At the r2SCAN ΔSCF on r2SCAN+rVV10 geometries level, an In atom (bonded to 3 C, and to O of the surface) of intact adsorbed InMe3 on amorphous Si2N2O with 1.7 NH2, 3.4 OH and 3.4 NH per nm² (coverage 0.85 per nm²) (remark: its lab check passed, but had no case like this; one small patch, and a learned potential made the glass; the surface is metastable, as it has a lower form; its calibration, in a metal, may not carry over) shows an In 3d5/2 core-level binding energy (CLBE, from the surface's pre-adsorption vacuum level, aligned to one measured peak) of 448.85 eV.